With HSE06 on r2SCAN geometries, we obtain for a Zn atom (bonded to 4 O at 1.94 to 2.02 Å) in amorphous In-Zn oxide (In:Zn = 1:3) (defect-free, quenched sample 5) (remark: such values missed their lab check; a learned potential made the glass) a ⁶⁷Zn quadrupole coupling constant (C_Q) of 14.4 MHz.
Calculations on a Zn atom (bonded to 4 O at 1.95 to 2.07 Å) in In-Zn-O in the amorphous phase (In:Zn at. ratio 2:1) (defect-free, quenched sample 4) with DFT-r2SCAN (remark: such values missed their lab check; a learned potential made the glass) yield a ⁶⁷Zn quadrupole coupling constant (C_Q) of 21.2 MHz and an electric field gradient asymmetry parameter of 0.82.
With HSE06 on r2SCAN geometries, we obtain for a Zn atom (bonded to 4 O at 1.93 to 2.00 Å) in amorphous Ga-Zn oxide (Ga:Zn = 1:5) (defect-free, quenched sample 4) (remark: such values missed their lab check; a learned potential made the glass) a ⁶⁷Zn quadrupole coupling constant (C_Q) of -16.8 MHz.
Calculations on a Zn atom (bonded to 4 O and 1 H; to 4 O without the defect; 1.79 Å from the defect) at an O vacancy holding one H (charge +1; as H on metal; the missing O was bonded to 1 Ga and 3 Zn; nearest metals Zn at 2.0 Å, Zn at 2.0 Å, Ga at 2.1 Å, Zn at 2.1 Å and Ga at 3.2 Å) in Ga-Zn-O in the amorphous phase (Ga:Zn at. ratio 1:1) with LAK on r2SCAN geometries (remark: such values missed their lab check; a learned potential made the glass) yield a ⁶⁷Zn quadrupole coupling constant (C_Q) of -16.5 MHz.
With DFT-r2SCAN, we obtain for a Zn atom (bonded to 4 O at 1.93 to 1.99 Å) in amorphous multicomponent oxide with In, Ga and Zn cations in a mole ratio of 1:1:2 (defect-free, quenched sample 7) (remark: such values missed their lab check; a learned potential made the glass) a ⁶⁷Zn quadrupole coupling constant (C_Q) of 30.0 MHz and an electric field gradient asymmetry parameter of 0.12.
With LAK on r2SCAN geometries, we obtain for a Zn atom (bonded to 4 O; 2.59 Å from the defect) at interstitial H (charge -1; as a hydroxyl; nearest metals Ga at 2.4 Å, Zn at 2.5 Å, Zn at 2.6 Å, Zn at 2.6 Å and Ga at 2.7 Å) in amorphous Ga-Zn oxide (Ga:Zn = 2:1) (remark: such values missed their lab check; a learned potential made the glass; metals trap two of the electrons; includes a lasting rearrangement of the glass) a ⁶⁷Zn quadrupole coupling constant (C_Q) of -15.8 MHz.
Calculations on a Zn atom (bonded to 4 O; 2.78 Å from the defect) at interstitial H (charge -1; as H on metal; nearest metals Zn at 1.8 Å, In at 2.0 Å, Zn at 2.8 Å, Zn at 3.0 Å and In at 3.0 Å) in In-Zn-O in the amorphous phase (In:Zn at. ratio 1:2) with LAK on r2SCAN geometries (remark: such values missed their lab check; a learned potential made the glass; usually not the lowest form at this charge) yield a ⁶⁷Zn quadrupole coupling constant (C_Q) of 15.9 MHz.
Calculations on a Zn atom (bonded to 4 O and 1 H; to 4 O without the defect; 1.78 Å from the defect) at an O vacancy holding one H (charge +1; as H on metal; the missing O was bonded to 4 Zn; nearest metals Zn at 1.7 Å, Zn at 2.0 Å, Zn at 2.2 Å, Zn at 2.7 Å and Zn at 3.2 Å) in Ga-Zn-O in the amorphous phase (Ga:Zn at. ratio 1:2) with HSE06 on r2SCAN geometries (remark: such values missed their lab check; a learned potential made the glass) yield a ⁶⁷Zn quadrupole coupling constant (C_Q) of 19.1 MHz.
With DFT-r2SCAN, we obtain for a Zn atom (bonded to 4 O; 3.90 Å from the defect) at two interstitial H from a split H2 (charge 0; as one H on metal and a hydroxyl; the metals nearest to either H are Zn at 1.7 Å, Zn at 1.8 Å, Zn at 2.2 Å, In at 2.6 Å and In at 2.8 Å) in amorphous multicomponent oxide with In, Ga and Zn cations in a mole ratio of 2:1:3 (remark: such values missed their lab check; a learned potential made the glass) a ⁶⁷Zn quadrupole coupling constant (C_Q) of 24.2 MHz and an electric field gradient asymmetry parameter of 0.67.
With LAK on r2SCAN geometries, we obtain for a Zn atom (neighbours O at 1.96, 2.04, 2.08, 2.22 and 2.26 Å; nearest metal In at 2.99 Å; 1.74 Å from the defect) at an O vacancy (charge +2; the missing O was bonded to 2 In and 1 Zn; nearest metals Zn at 1.7 Å, In at 2.5 Å, In at 2.6 Å, In at 3.4 Å and In at 3.5 Å) in amorphous In-Ga-Zn oxide (In:Ga:Zn = 10:1:1) (remark: such values missed their lab check; a learned potential made the glass) a ⁶⁷Zn quadrupole coupling constant (C_Q) of 22.8 MHz and an electric field gradient asymmetry parameter of 0.72.
With DFT-r2SCAN, we obtain for a Zn atom (bonded to 4 O; 3.62 Å from the defect) at an O vacancy holding two H (charge 0; as two H on metals; the missing O was bonded to 3 In and 1 Zn; nearest metals In at 2.0 Å, Zn at 2.1 Å, In at 2.2 Å, In at 2.3 Å and Zn at 3.6 Å) in amorphous multicomponent oxide with In, Ga and Zn cations in a mole ratio of 2:1:2 (remark: such values missed their lab check; a learned potential made the glass) a ⁶⁷Zn quadrupole coupling constant (C_Q) of -16.6 MHz and an electric field gradient asymmetry parameter of 0.86.
Calculations on a Zn atom (bonded to 4 O; 3.34 Å from the defect) at an O vacancy holding two H (charge 0; as two H on metals; the missing O was bonded to 2 In and 2 Zn; nearest metals Zn at 2.1 Å, Zn at 2.1 Å, In at 2.2 Å, In at 2.8 Å and Zn at 3.2 Å) in amorphous In-Zn oxide (In:Zn = 1:5) with DFT-r2SCAN (remark: such values missed their lab check; a learned potential made the glass) yield a ⁶⁷Zn quadrupole coupling constant (C_Q) of 16.2 MHz and an electric field gradient asymmetry parameter of 0.25.
With HSE06 on r2SCAN geometries, we obtain for a Zn atom (bonded to 4 O; 3.83 Å from the defect) at an O vacancy (charge +2; the missing O was bonded to 3 Ga; nearest metals Ga at 1.6 Å, Ga at 2.1 Å, Ga at 2.7 Å, Ga at 2.7 Å and In at 3.2 Å) in InGaZnO₄ quenched into the amorphous state at 3 K ps⁻¹ (remark: such values missed their lab check; a learned potential made the glass; includes a lasting rearrangement of the glass) a ⁶⁷Zn quadrupole coupling constant (C_Q) of 15.5 MHz.
Calculations on a Zn atom (bonded to 4 O at 1.93 to 2.01 Å) in amorphous multicomponent oxide with In, Ga and Zn cations in a mole ratio of 1:1:4 (defect-free, quenched sample 6) with DFT-r2SCAN (remark: such values missed their lab check; a learned potential made the glass) yield a ⁶⁷Zn quadrupole coupling constant (C_Q) of 15.2 MHz and an electric field gradient asymmetry parameter of 0.81.
With LAK on r2SCAN geometries, we obtain for a Zn atom (bonded to 4 O; 3.48 Å from the defect) at interstitial H (charge -1; as a hydroxyl; nearest metals In at 2.6 Å, Zn at 2.6 Å, In at 2.6 Å, In at 2.9 Å and Zn at 2.9 Å) in In-Zn-O in the amorphous phase (In:Zn at. ratio 1:1) (remark: such values missed their lab check; a learned potential made the glass; metals trap two of the electrons, and in HSE06 such forms are almost never as stable as charge +1; includes a lasting rearrangement of the glass) a ⁶⁷Zn quadrupole coupling constant (C_Q) of 21.1 MHz.
With LAK on r2SCAN geometries, we obtain for a Zn atom (bonded to 4 O; 3.68 Å from the defect) at an O vacancy (charge 0; the missing O was bonded to 2 Ga and 1 Zn; nearest metals Ga at 1.0 Å, Ga at 2.0 Å, Zn at 2.4 Å, Zn at 3.1 Å and Zn at 3.6 Å) in amorphous multicomponent oxide with In, Ga and Zn cations in a mole ratio of 1:3:6 (remark: such values missed their lab check; a learned potential made the glass) a ⁶⁷Zn quadrupole coupling constant (C_Q) of -35.0 MHz.